Calculated properties

| compound | symmetry | case | functional | ionization potential [eV] |
|---|---|---|---|---|
| BiCaO2Cl (110) | P21/m | slab thickness = 10.2 Å | HSE06 | 6.94 |
| NaLiSeO4 | I-4 | (100) surface, 13.2 Å film | PBEsol | 7.49 |